Computed values

compound & space group & theory & remark & magnetization M [μB per atom] \\
\hline
Sr$_2$AlO$_4$ & I4/mmm & r2SCAN & - & 0.14 \\
La2Mo3O12 & C2/c & r2SCAN & - & 0.00 \\
Sr$_3$B$_2$N$_4$ & Pm-3m & r2SCAN+rVV10 & - & 0.00 \\
SrHg$_2$In$_2$ & I4/mmm & r2SCAN+rVV10 & - & 0.00 \\
In2VO5 & Pna21 & r2SCAN+U & the magnetic order is undecided & 0.12 \\
Ba$_2$NdAlO$_5$ & P2$_1$ & r2SCAN & 4f moments left out & 0.00 \\
CaZrSb & P4/nmm & r2SCAN & - & 0.00 \\
LiPt3Be2 & P4/mmm & r2SCAN & - & 0.00 \\
Lu2MgO4 & Cmcm & r2SCAN & - & 0.00 \\
MgNbAg & P4/nmm & r2SCAN & - & 0.00 \\
BaZn2(PO4)2 & P21/c & r2SCAN & - & 0.00 \\
HfZrC$_2$ & P4/mmm & r2SCAN & - & 0.00 \\